Calculated properties

1. Ga3Al2P4Sb [R3m]: GFN1-xTB (tight binding) G_VRH 26.42 GPa, Hill Young's modulus E_H 70.00 GPa, second-order elastic constant C11 103.9 GPa, second-order elastic constant C12 58.09 GPa, second-order elastic constant C13 36.49 GPa, second-order elastic constant C33 129.8 GPa
2. monoclinic K2AlInO4 [P2/m, monoclinic]: MACE-MPA-0+D3(BJ) (machine-learned potential) G_VRH 59.33 GPa, Hill Young's modulus E_H 150.6 GPa, Poisson's ratio (Voigt–Reuss–Hill average) 0.270, polycrystalline longitudinal elastic wave velocity v_l 6.451 km/s, transverse wave speed c_T in a polycrystalline solid 3.624 km/s, Debye temperature derived from elastic moduli 509.9 K